## methylated amorphous SiO2 as a model for SiOCH, with 2.8 Si–CH3 nm⁻² and 1.4 OH nm⁻², reaction OH* + tBuCOOH → O2CtBu* + H2O (tBuCOOH = pivalic acid), at a gas pressure of 10 Pa, in a 1.45 nm² simulation cell
transition-state theory on r²SCAN+rVV10 results
remark: this method missed its lab check on sticking probabilities; one patch of a glass that a learned potential made; the slab may have a lower form
Arrhenius activation energy for reaction from the adsorbed state (250 °C): 1.00 eV
log10 of the frequency factor for reaction of the adsorbed molecule in s⁻¹ at 250 °C: 12.1
log10 of the rate constant from the adsorbed state in s⁻¹ at 250 °C: 2.4
base-10 logarithm of the reverse rate coefficient in s⁻¹ at 250 °C: 7.8
log10 of the reactive uptake coefficient at 250 °C: -7.5

## wurtzite CoO(0001) with 5.7 bridging OH per nm² (a model of cobalt's native oxide), reaction MoF6 → MoF5* + F*, 1.40 nm² cell, gas at 10 Pa
transition-state theory on rev-vdW-DF2//r²SCAN+rVV10 results
remark: this method missed its lab check on sticking probabilities; a higher saddle may lie on the way; a lower path may exist; includes a rearrangement of the surface; other bonds change too; the saddle may be that of another motion; this method nearly closes the oxide's gap
Arrhenius activation energy for reaction from the adsorbed state (250 °C): 0.26 eV
log10 of the rate constant from the adsorbed state in s⁻¹ at 250 °C: 10.6

## bare Cu(111), reaction CF3COOH → O2CCF3* + H*, 0.88 nm² cell, gas at 10 Pa
transition-state theory on rev-vdW-DF2//r²SCAN+rVV10 results
remark: this method missed its lab check on sticking probabilities
Arrhenius activation energy for reaction from the adsorbed state (250 °C): 0.36 eV
log10 of the rate constant from the adsorbed state in s⁻¹ at 250 °C: 9.5
base-10 logarithm of the reverse rate coefficient in s⁻¹ at 250 °C: 5.0
log10 of the reactive uptake coefficient at 250 °C: -4.3

## Si(100)-(2×1) with two H per dimer, one on each dimer atom, reaction GeH4 → GeH3* + H* (opening one of the surface's Si-Si bonds), at a gas pressure of 10 Pa, in a 1.18 nm² simulation cell
transition-state theory on rev-vdW-DF2//r²SCAN+rVV10 results
remark: this method missed its lab check on sticking probabilities
Arrhenius activation energy for reaction from the adsorbed state (250 °C): 2.12 eV
log10 of the rate constant from the adsorbed state in s⁻¹ at 250 °C: -7.9
base-10 logarithm of the reverse rate coefficient in s⁻¹ at 250 °C: -8.7
log10 of the reactive uptake coefficient at 250 °C: -21.2

## a-Si3N4 with 4.3 NH2/nm² and 4.3 NH/nm², reaction Ru(C6H6)(chd) → Ru(C6H6)* + chd (Ru(C6H6)(chd) = (benzene)(1,3-cyclohexadiene)ruthenium), at a gas pressure of 10 Pa, in a 1.16 nm² simulation cell
transition-state theory on r²SCAN+rVV10 results
remark: this method missed its lab check on sticking probabilities; a lower path may exist; an upper limit; from a constrained structure, not a true saddle; its edge-sharing tetrahedra may be unusually reactive; one patch of a glass that a learned potential made; the slab has a lower form; with estimated vibrations
Arrhenius activation energy for reaction from the adsorbed state (250 °C): 2.68 eV
log10 of the frequency factor for reaction of the adsorbed molecule in s⁻¹ at 250 °C: 13.3
log10 of the rate constant from the adsorbed state in s⁻¹ at 250 °C: -12.5
log10 of the reactive uptake coefficient at 250 °C: -22.8

## amorphous HfO2 surface with an OH density of 6.7 nm⁻², reaction OH* + ethanedithiol → C2H5S2* + H2O (ethanedithiol = 1,2-ethanedithiol), at a gas pressure of 10 Pa, in a 1.19 nm² simulation cell
transition-state theory on rev-vdW-DF2//r²SCAN+rVV10 results
remark: this method missed its lab check on sticking probabilities; a lower path may exist; one patch of a glass that a learned potential made
Arrhenius activation energy for reaction from the adsorbed state (250 °C): 0.46 eV
log10 of the rate constant from the adsorbed state in s⁻¹ at 250 °C: 8.1
log10 of the reactive uptake coefficient at 250 °C: -1.2

## bare (0001) face of ruthenium, reaction [C7H5O]* + Ru(tmm)(CO)3 → [C7H5O]Ru(tmm)(CO)2* + CO (Ru(tmm)(CO)3 = tricarbonyl(trimethylenemethane)ruthenium) at a full inhibitor layer of benzaldehyde (bound by benzaldehyde → C7H5O* + ½ H2; 2.5 per nm²), at a gas pressure of 10 Pa, in a 1.57 nm² simulation cell
transition-state theory on optB88-vdW//r²SCAN+rVV10 results
remark: not checked against measurements; an unconfirmed saddle; with estimated vibrations
Arrhenius activation energy for reaction from the adsorbed state (250 °C): 1.61 eV
log10 of the rate constant from the adsorbed state in s⁻¹ at 250 °C: -3.1
base-10 logarithm of the reverse rate coefficient in s⁻¹ at 250 °C: 7.9
log10 of the reactive uptake coefficient at 250 °C: -13.5

## amorphous Al2O3 surface with an OH density of 7.2 nm⁻², reaction [C2H5O]* + MoF6 → F* + [C2H5O]MoF5 at a full inhibitor layer of ethanol (bound by EtOH + OH* → C2H5O* + H2O; 5.4 per nm²), at a gas pressure of 10 Pa, in a 1.11 nm² simulation cell
transition-state theory on rev-vdW-DF2//r²SCAN+rVV10 results
remark: not checked against measurements; a higher saddle may lie on the way; from a constrained structure, not a true saddle; one patch of a glass that a learned potential made; the slab has a lower form; with estimated vibrations
Arrhenius activation energy for reaction from the adsorbed state (400 °C): 0.20 eV
log10 of the rate constant from the adsorbed state in s⁻¹ at 400 °C: 11.7
base-10 logarithm of the reverse rate coefficient in s⁻¹ at 400 °C: 3.2
log10 of the reactive uptake coefficient at 400 °C: -4.8

## bare W(110), reaction HfCp(NMe2)3 → C11H22HfN3* + H* (by C-H scission; HfCp(NMe2)3 = (cyclopentadienyl)tris(dimethylamido)hafnium) at a full inhibitor layer of hexafluoroacetylacetone (enol) (bound by Hhfac → C5HO2F6* + ½ H2; 2.0 per nm²), 1.48 nm² cell, gas at 10 Pa
transition-state theory on r²SCAN+rVV10 results
remark: not checked against measurements; with estimated vibrations
Arrhenius activation energy for reaction from the adsorbed state (250 °C): 0.30 eV
log10 of the frequency factor for reaction of the adsorbed molecule in s⁻¹ at 250 °C: 8.2
log10 of the rate constant from the adsorbed state in s⁻¹ at 250 °C: 5.3
log10 of the reactive uptake coefficient at 250 °C: -4.6

## amorphous Ta2O5 surface with an OH density of 4.7 nm⁻², reaction O-H* + HfCl4 → O-HfCl3* + HCl at a full inhibitor layer of aniline (bound by aniline + OH* → C6H6N* + H2O; 3.9 per nm²), less one molecule per cell,, at a gas pressure of 10 Pa, in a 1.27 nm² simulation cell
transition-state theory on optB88-vdW//r²SCAN+rVV10 results
remark: not checked against measurements; one patch of a glass that a learned potential made; the slab has a lower form; with estimated vibrations
Arrhenius activation energy for reaction from the adsorbed state (250 °C): 0.83 eV
log10 of the rate constant from the adsorbed state in s⁻¹ at 250 °C: 5.1
base-10 logarithm of the reverse rate coefficient in s⁻¹ at 250 °C: 8.3
log10 of the reactive uptake coefficient at 250 °C: -1.7

## pristine TiN(100), reaction HexSH → C6H13S* + H* (by S-H scission, on the surface's metal atoms; HexSH = hexanethiol), at a gas pressure of 10 Pa, in a 1.16 nm² simulation cell
transition-state theory on r²SCAN+rVV10 results
remark: this method missed its lab check on sticking probabilities; a structure isn't fully relaxed; crowded by its periodic images; with estimated vibrations
Arrhenius activation energy for reaction from the adsorbed state (250 °C): 0.47 eV
log10 of the frequency factor for reaction of the adsorbed molecule in s⁻¹ at 250 °C: 12.8
log10 of the rate constant from the adsorbed state in s⁻¹ at 250 °C: 8.2
base-10 logarithm of the reverse rate coefficient in s⁻¹ at 250 °C: 4.1
log10 of the reactive uptake coefficient at 250 °C: 0.0